Calculated properties

## InGaZnO<sub>4</sub> in the amorphous state, Zn atom (bonded to 4 O; 2.99 Å from the defect) at an O vacancy (charge +2; the missing O was bonded to 1 In and 2 Ga; nearest metals In at 2.1 Å, Ga at 2.6 Å, Ga at 2.7 Å, Ga at 2.8 Å and Zn at 3.0 Å)
r²SCAN results
remark: such values missed their lab check; a learned potential made the glass; includes a lasting rearrangement of the glass
quadrupole coupling C_Q of ⁶⁷Zn: 31.4 MHz
field-gradient asymmetry η: 0.63